When LiRu7N2 in R3m is calculated with DFT (r2SCAN), the shear modulus is 159 GPa and the Young's modulus E is 399 GPa.